DFT results

1. rhombohedral Sr2RuIrO6 [R-3, No. 148], (11-20)-oriented surface, outermost layer 2 O, subsurface O: r²SCAN magnetic moment within the atomic spheres of the uppermost Ru atoms 1.26 Bohr magnetons, magnetic moment within the atomic spheres of the uppermost Ir atoms 0.64 Bohr magnetons
2. Ti4AlBi2 [I4/mcm], (101) surface, ending in Ti over Bi: r²SCAN magnetic moment within the atomic spheres of the uppermost Ti atoms 1.28 Bohr magnetons
3. tetragonal Sc3Ag4 [I4/mmm, No. 139], (001)-oriented surface, outermost layer Sc, subsurface Ag, Ag, Sc and Ag: r²SCAN magnetic moment within the atomic spheres of the uppermost Sc atoms 0.05 Bohr magnetons
4. trigonal BaSrVF6 [P-31c, No. 163], (10-10)-oriented surface, outermost layer Sr (out of SrVF2), subsurface 2 F, VF2 (out of SrVF2) and 2 F: r²SCAN+U magnetic moment within the atomic spheres of the uppermost V atoms 2.27 Bohr magnetons
5. monoclinic Cr5S8 [C2/m, No. 12], (20-1)-oriented surface, outermost layer half a plane of Cr, subsurface 3 S: r²SCAN magnetic moment within the atomic spheres of the uppermost Cr atoms 2.51 Bohr magnetons
6. HfMnSb2 [P-3m1], (01-11) surface, ending in half a plane of Mn over Sb: r²SCAN magnetic moment within the atomic spheres of the uppermost Mn atoms 3.66 Bohr magnetons
7. MnCo4Al5 [P4/mmm], (101) surface, ending in CoAl over CoAl and MnAl: r²SCAN magnetic moment within the atomic spheres of the uppermost Co atoms 1.63 Bohr magnetons, magnetic moment within the atomic spheres of the uppermost Mn atoms 3.58 Bohr magnetons
8. monoclinic SrMo3O6(PO4)2 [P21/m, No. 11], (10-1)-oriented surface, outermost layer O, subsurface MoO3: r²SCAN+U magnetic moment within the atomic spheres of the uppermost Mo atoms 0.43 Bohr magnetons